Within HSE06 hybrid DFT, interstitial O in amorphous InGaZnO4 of low density (4.75 g/cm³) (at a site where it rests at charge 0 as a peroxide ion, with O bonded to Zn at 1.95 Å, In at 2.15 Å, and O bonded to Zn at 2.12 Å, In at 2.29 Å, In at 2.31 Å) (remark: a learned potential made the glass; not checked against measurements, and a related check on crystals missed; one site in one model) is found to have a (0/-2) thermodynamic transition level above the valence band edge of 1.63 eV.
A Ga substitutional on Zn neighboring a Zn-site vacancy in zinc monoxide (charge 0, spin 1/2, about C1 symmetry, nucleus: Zn with 4 O at 1.92 to 2.01 Å, 2.01 Å from the atom with the most spin) was studied in DD-PBE0 on HSE06 geometries (remark: the isotropic part lacks core polarization), where its isotropic hyperfine coupling constant of ⁶⁷Zn equals -17.5 MHz and its ⁶⁷Zn anisotropic hyperfine constant b (A∥ = a + 2b) equals 2.30 MHz.